DFT results

When Zn substituting for Ag in SrAgAl6 (space group P4/mmm) (1 in 4) is calculated with HSE, the substitution energy E_sub is 0.29 eV.

When monoclinic CsBr2 (space group C2/m) is calculated with CAM-B3LYP (remark: doubtful: the step to a band edge, which was taken from another method's bands, may not hold here), the calculated energy band gap is 5.76 eV.

When the (010) surface of TiMo3 (space group Immm) (8.8 Å film) is calculated with LDA, the average DOS within approximately ±0.2 eV of the Fermi level is 1.017 states/eV per atom.

We ran r²SCAN on the (101) cubic Ti6CSb2 surface (space group Fm-3m) (19.1 Å film) and found that its average DOS within approximately ±0.2 eV of the Fermi level is 0.957 states/eV per atom.

When Cu substituting for Au in Ti3Co2Au3 (space group P-62m) (1 in 9) is calculated with HSE, the substitution energy E_sub is 0.38 eV.

When a neutral vacancy on the Ac sublattice (V_{Ac}) in rhombohedral Ac2SH4 (space group R-3m) (49-atom cell, from the pure elements) is calculated with GGA-PBEsol (remark: doubtful), the defect formation enthalpy ΔH_f is 8.23 eV.

When a neutral P vacancy (next to 3 Mo, 2 Nb and 1 Ta) in TaNbMoP3 (space group Cm) (36-atom cell) is calculated with r2SCAN+SOC, the average DOS within approximately ±0.4 eV of the Fermi level is 0.408 states/eV per atom.

When tetragonal Sn2Sc5Sb (space group I4/mcm) is calculated with BLYP (remark: doubtful: the average over energy may be far from the value at the Fermi level itself, and can even change the other way), the average DOS within approximately ±0.4 eV of the Fermi level is 1.193 states/eV per atom.

When a thin film exposing the (100) face of IrSr2O3 (about 7 Å thick (on the ordered crystal's own axes)) is calculated with HSE, the average DOS within approximately ±0.2 eV of the Fermi level is 0.316 states/eV per atom.

We ran GGA-PBEsol on Cr substituting for W in hexagonal WC (space group P-6m2) (1 in 18) and found that its substitution energy E_sub is 0.71 eV.

We ran BEEF-vdW on monoclinic Y2Lu2As2SbBi (space group P2/m) and found that its average DOS within approximately ±0.4 eV of the Fermi level is 0.174 states/eV per atom.

We ran EAM (force field) on orthorhombic W4TaTi (space group Cmmm) and found that its incompressibility is 241 GPa.